An As-on-Ge substitution in trigonal germanium nitride (P31c) (Wyckoff site 6c, atomic coordinates 0.08, 0.51, 0) was studied in DD-RSH-CAM, where its (-/+) thermodynamic transition level above the valence band edge equals 3.91 eV and its (-/+) thermodynamic transition level below the conduction band edge equals 0.61 eV.
Within r²SCAN, B2 MnNi(110) surface (terminated by MnNi over MnNi) is found to have an E_surf of 2.03 J m-2.